Simulation summary

crystal; symmetry; case; method; remark; result
polar orthorhombic (Pca21) HfO2; -; (011) film at +2% biaxial strain, uniform polarization reversal with the polar and spacer layers swapping roles; DFT (PBEsol); not checked against measurements; "transition-state energy for polarization switching, relative to the initial polar state 82.3 meV per formula unit; ½ΔP on switching, c-axis component 48.9 μC/cm²"
isolated TiO2(112) slab of 8 cation layers cleaved from bulk anatase (I41/amd); -; without adsorbed species; r2SCAN+rVV10; not checked against measurements; "surface stress f along the 5.34 Å cell axis (f > 0 for tension) -1.42 N/m; surface stress ⊥ 5.34 Å cell edge (+ tensile, − compressive) -0.05 N/m; unsigned shear surface stress along the cell's 5.34 Å side 0.00 N/m"
the reaction HCl* → Cl* + H* on Mo(110) precovered with 5.3 Cl per nm²; -; 1.12 nm² cell; harmonic transition-state theory on RPBE//rev-vdW-DF2; "any barrier to entering the layer is left out; the saddle is mainly another motion than the bond's breaking"; log10(reaction probability per collision from the gas) at 300 °C, site blocking by the layer ignored -6.0
isolated neutral Ne–Sr atom pair; -; collision treated classically, repulsive wall only, lowest state found, as a function of relative translational energy; scalar-relativistic Hartree-Fock; not checked against measurements; "transport cross section at 100 eV 3.18 Å²; transport cross section at 300 eV 1.80 Å²; transport cross section at 1000 eV 0.887 Å²; transport cross section at 3000 eV 0.397 Å²"
amorphous InGaZnO4 (cooled at 270 K/ps); -; "In atom (bonded to 6 O; 3.31 Å from the defect) at interstitial H (charge -1; as H on metal; nearest metals Ga at 1.5 Å, Zn at 2.5 Å, In at 2.6 Å, Zn at 2.9 Å and In at 3.3 Å)"; HSE06 on r2SCAN geometries; "such values missed their lab check, which had only other elements; a learned potential made the glass; usually not the lowest form at this charge"; ¹¹⁵In C_Q 288 MHz
the gas-phase dissociation MnCl → Mn + Cl; -; -; r2SCAN-D4//ωB97X-D3(BJ); not checked against measurements; BDE(0 K) 4.09 eV
monoclinic P21/c ZrO2 with 3.12% cation-site Mg doping and 1.56% of O sites vacant for charge compensation; -; epitaxially strained to the (001) plane of the polar phase at 0% biaxial strain, in its own lowest-energy orientation, single Zr31MgO63 SQS; DFT-LDA; not checked against measurements; "mean static relative permittivity at constant strain 18.9; static εzz at fixed strain, z along the film normal, the long axis along z and the twofold axis normal to z 15.9; one third of the trace of the optical dielectric tensor 5.23; minimum principal static dielectric constant (clamped, constant strain) 15.8; intermediate principal static dielectric constant at constant strain 20.2; largest eigenvalue of the static dielectric tensor at fixed strain 20.9"
Si–O bond cleavage in Si(OH)2F-OSi(OH)3 (a cluster model of SiO2) by NH2O⁻ in aqueous solution; -; plus 3 explicit H2O, etchant conc. 1 M, proceeding associatively; ωB97M-V/C-PCM//B3LYP-D4; this method missed its lab check; "overall free-energy barrier ΔG‡ (25 °C, largest climb from the reactants or any earlier minimum) 56.3 kJ/mol; decadic logarithm of the Eyring–Polanyi rate per bond in s⁻¹ at 25 °C with etchant at 1 mol dm⁻³ 2.9"
β-silicon nitride; #176; Li interstitial defect, q = +1, defect density 1×10²⁰ cm⁻³, without phonon-carrier scattering, orientational average; HSE06 (partly with r2SCAN force constants) + T-matrix and Boltzmann transport; "the same calculation in r2SCAN missed its lab check on dopants that give free carriers; the defect's scattering is probably a little low; this method makes the pure crystal's conductivity far too high; a defect's relative effect may be much too large; rough, as an atom is too loosely held to be harmonic"; decrease in the lattice contribution to the thermal conductivity at room temperature 14 %
the reaction CH3C(CH2)CHC(CH3)CH2O* + O* → CH3C(CH)CHC(CH3)CH2O* + OH* on Ru(0001); -; -; optB88-vdW//rev-vdW-DF2; not checked against measurements; ΔE_rxn (species adsorbed separately) 0.23 eV
N–O bond scission in NO* to give N* and O* on Si-terminated hexagonal MoSi2(10-11); -; -; rev-vdW-DF2; this method missed its lab check; intrinsic activation energy of the surface step, from the adsorbed reactant 0.08 eV
clean TiN(100) surface; -; inhibitor layer of trimethoxy(propyl)silane (bound by Si(nPr)(OMe)3 → SiC5H13O2* + CH3O*), 1.78 nm² supercell; optB88-vdW//r2SCAN+rVV10; "r2SCAN+rVV10 missed its lab check on layers' densities and losses; its electronic state is in doubt"; "reaction energy per newly adsorbed molecule as the surface density rises from 0 to 0.6 molecules/nm² -1.81 eV; reaction energy per newly adsorbed molecule as the surface density rises from 0.6 to 1.1 molecules/nm² -2.04 eV; reaction energy per newly adsorbed molecule as the surface density rises from 1.1 to 1.7 molecules/nm² -1.72 eV; reaction energy per newly adsorbed molecule as the surface density rises from 1.7 to 2.2 molecules/nm² -0.05 eV"
interstitial H atom near the interface of a SiO2 layer on Si(110); -; 0.1 Å into the Si from interface 2, bonded to 2 Si at charge +1, bonded to 1 Si at charge -1, Fermi level at the VBM of Si, against H2 molecules; r2SCAN meta-GGA; "one site in one model; not checked against measurements"; "formation energy (q = 0) 1.36 eV; formation energy (q = -1) 1.71 eV"
gas-phase reaction Zr(SH)4 → Zr(SH)3 + SH; -; -; a collision-limit estimate on r2SCAN-D4//PBE0-D3(BJ); not checked against measurements; "common logarithm of an upper bound on the high-pressure-limit rate constant in s⁻¹ at 200 °C -22.3; common logarithm of an upper bound on the high-pressure-limit rate constant in s⁻¹ at 300 °C -15.2; common logarithm of an upper bound on the high-pressure-limit rate constant in s⁻¹ at 400 °C -10.2"
Si(100) slab with HCl uptake of 6.8 molecules per square nanometre, built from the bare p(2×2) surface with buckled dimers; -; removal of one surface atom as SiCl2(g), 1.18 nm² surface cell; HSE06//r2SCAN+rVV10; "not checked against measurements; a rebuilt layer, which a real surface needn't reach; an upper bound"; energy of removal at the most favourable site found, using surface ligands where any are needed 1.49 eV
germanium-doped ZrO2, monoclinic P21/c polymorph, 18.8% cation-site doping; -; stress-free, Zr26Ge6O64 SQS supercell, one configuration; r2SCAN+rVV10; the monoclinic phase is strongly distorted; "CN_eff(Ge) 5.0; mean Ge bond length 1.878 angstrom; CN_eff(Zr) 6.2; mean Zr bond length 2.115 angstrom; CN_eff(O) 2.8; mean O bond length 2.054 angstrom"
gaseous IF3; -; name: iodine trifluoride; binary-encounter-Bethe (BEB) theory on Hartree-Fock orbitals with an ωB97M-V threshold; not checked against measurements; "rate coefficient for ionization by electron impact (Maxwell–Boltzmann distribution, k_BT_e = 2 eV) 5.6e-17 m³/s; rate coefficient for ionization by electron impact (Maxwell–Boltzmann distribution, k_BT_e = 3 eV) 5.6e-16 m³/s; rate coefficient for ionization by electron impact (Maxwell–Boltzmann distribution, k_BT_e = 5 eV) 4.6e-15 m³/s; rate coefficient for ionization by electron impact (Maxwell–Boltzmann distribution, k_BT_e = 10 eV) 3.1e-14 m³/s"
one Mn adatom on free-standing monolayer h-BN with a four-atom hole (one N and its three neighbours) whose 6 rim atoms are replaced by O; -; -; r2SCAN+rVV10; this method missed its lab check; "adsorption energy at the most stable site, relative to the isolated atom (positive = bound) 0.27 eV; adsorption energy at the most stable site relative to bulk Mn, negative if more stable than the bulk 3.18 eV; energy relative to an adatom on the pristine sheet at its deepest site -0.11 eV"
intermediate (INT) along the aqueous-phase pathway for Al–N bond breaking by the H2PO4⁻ anion in the Al(OH)2(H2O)-NHAl(OH)2(H2O) cluster model of AlN; -; "3 further explicit waters, etchant at 1 mol/L, a path on which the metal first binds the new group; at this point: with the bond whole and a new group other than water on the metal"; ωB97M-V/SMD//B3LYP-D4; -; "Wiberg bond index of the Al–N bond to the leaving group 0.44; net atomic charge of the aluminum centre from intrinsic atomic orbitals 1.47 e; IAO charge on the leaving N -1.05 e"
YAuSi; P63/mmc; r2SCAN structure; PBEsol + Boltzmann transport with a constant mean free path; "the same calculation in r2SCAN missed its lab check; the mean Hall coefficient's sign depends on the scattering that is assumed"; "ordinary Hall coefficient for B ∥ a and ωcτ ≪ 1 at 295 K (RH < 0 for electrons) -4.58 ×10⁻¹⁰ m³/C; ordinary weak-field Hall coefficient at 295 K with the field along the c axis (negative for electron-like carriers) 4.70 ×10⁻¹⁰ m³/C; low-field ordinary Hall constant at 295 K, averaged over field directions (positive if hole-like) -1.49 ×10⁻¹⁰ m³/C"
single Cu adatom on the W(110) surface whose outermost layer is one-quarter Ta; -; -; transition-state theory on RPBE with r2SCAN+rVV10's prefactor; "not checked against measurements; the added element's arrangement is assumed"; "k_hop per path along the easiest direction (T = 25 °C) 270000 s⁻¹; k_hop per path along the easiest direction (T = 100 °C) 6.3e+06 s⁻¹; k_hop per path along the easiest direction (T = 250 °C) 2.3e+08 s⁻¹; k_hop per path along the easiest direction (T = 400 °C) 1.7e+09 s⁻¹"
gas-phase reaction AlH3(NHMe2) → AlH3 + HNMe2; -; -; a collision-limit estimate on ωB97M(2)//PBE0-D3(BJ); not checked against measurements; "common logarithm of an upper bound on the high-pressure-limit rate constant in s⁻¹ at 200 °C 2.6; common logarithm of an upper bound on the high-pressure-limit rate constant in s⁻¹ at 300 °C 5.2; common logarithm of an upper bound on the high-pressure-limit rate constant in s⁻¹ at 400 °C 6.9"
the gas-phase addition MoO2Cl2 + SiH4 → MoO(SiH3)(OH)Cl2; -; -; transition-state theory with Eckart tunneling on r2SCAN-D4//ωB97X-D3(BJ); "not checked against measurements; may be far slower at low pressure"; "log10 k_HPL at 100 °C (k in cm³/molecule/s) -36.2; log10 k_HPL at 200 °C (k in cm³/molecule/s) -31.5; log10 k_HPL at 300 °C (k in cm³/molecule/s) -28.3; log10 k_HPL at 400 °C (k in cm³/molecule/s) -26.0"
Σ5 (310)[001] symmetric tilt coincidence-site-lattice boundary in CsCl-type RuAl with W occupying the Al site; -; one segregated atom for every 0.84 nm² of boundary; RPBE; not checked against measurements; E_seg,min (from a substitutional site in bulk RuAl, negative if bound) 0.40 eV